Computed values

Hf diffusion along the Cu(111)/N-terminated TiN(111) coincidence interface, matched at 4:3 surface cells, rotated by 30°, TiN strained by -2.4% and -2.4% by DFT-r2SCAN (remark: this method missed its lab check; an idealized interface; may depend on the cell's width) → energy barrier for Hf interstitial or interstitialcy migration along [-101] 2.14 eV, energy barrier for Hf interstitial or interstitialcy migration along [1-21] 2.14 eV